r2SCAN on HSE06 geometries gives Mg_{C}–V_{C} in diamond (C) (charge +1, spin 3/2, about C2h symmetry, nucleus: C with 4 C at 1.53 to 1.54 Å, 2.41 Å from the atom with the most spin, mean of 4 alike) (remark: a state with opposed spins is lower; the ground state is unsure; in a test radical the isotropic part was over 25% off the all-electron value) an isotropic ¹³C hyperfine coupling a of 9.52 MHz and an axial ¹³C hyperfine coupling b (A∥ = a + 2b) of 1.88 MHz.
r2SCAN-D4/SMD//B3LYP-D4 predicts that aqueous Si-Br scission on post-halogen-etch Si (Si(SiH3)3-Br cluster) with F⁻ as the attacking species (3 additional explicit water molecules, 1 M etchant, associative mechanism) (remark: this method missed its lab check; no saddle was found, so a constrained structure stands in for it) has a Gibbs energy of the second transition state relative to the separated reactants (Si-Br breaks, 25 °C) of -28.0 kJ/mol.